Within r2SCAN on HSE06 geometries, the F–Y complex (F<sub>O</sub>–Y<sub>Zr</sub>) in baddeleyite (ZrO<sub>2</sub>) (charge -1, spin 1/2, on the O site with 3 Zr at a mean 2.09 Å, about C1 symmetry, nucleus: Zr with 6 O at 2.09 to 2.30 Å and 1 F at 2.18 Å, with the most spin) (remark: not checked against measurements) is found to have a quadrupolar coupling constant of ⁹¹Zr of -16.6 MHz.